Calculated properties

According to HSE06, Re$_{2}$PCl$_{13}$ (P2$_{1}$/m) has a theoretical band gap of 2.77 eV. At the r2SCAN level, Ba$_{6}$Sr$_{5}$Mg (Immm) shows a theoretical band gap of 0.00 eV. According to r²SCAN+rVV10, Rb$_{2}$Au$_{2}$Se$_{3}$ (C2/c) has a theoretical band gap of 1.64 eV. According to HSE06, HoYCBr$_{2}$ (P3m1) (remark: 4f levels left out) has a theoretical band gap of 1.52 eV. At the HSE06 level, Ca$_{2}$Ti$_{6}$O$_{11}$N$_{2}$ (Cm) shows a theoretical band gap of 3.60 eV. At the HSE06 level, RbCeCdS3 (Cmcm) shows a theoretical band gap of 3.38 eV. According to HSE06, Ag4Cu2F9 (C2/c) has a theoretical band gap of 0.00 eV. Experiment gives As2Te3 (amorphous) an optical gap of 0.87 eV. According to HSE06, beta′-As$_{2}$Te$_{3}$ has a theoretical band gap of 0.62 eV. According to r²SCAN+rVV10, MnNb$_{2}$Se$_{6}$ (C2/m) has a theoretical band gap of 0.00 eV. According to r²SCAN+rVV10, Sr$_{8}$AsN$_{4}$ (C2/m) has a theoretical band gap of 0.00 eV. At the HSE06 level, ordered Rb$_{0.5}$K$_{1.5}$Te (P$\bar{4}$m2) shows a theoretical band gap of 2.86 eV. At the HSE06 level, Sn$_{4}$OSe$_{3}$ (Pmn2$_{1}$) shows a theoretical band gap of 0.88 eV. According to HSE06, NaCeO(PO$_{4}$) (C2/c) has a theoretical band gap of 4.01 eV. At the HSE06 level, K$_{2}$NaYF$_{6}$ (Fm$\bar{3}$m) shows a theoretical band gap of 8.58 eV. At the HSE06 level, Sb$_{4}$O$_{7}$ (P$\bar{1}$) shows a theoretical band gap of 3.74 eV. According to HSE06, CoBO3 (P-1) has a theoretical band gap of 3.33 eV.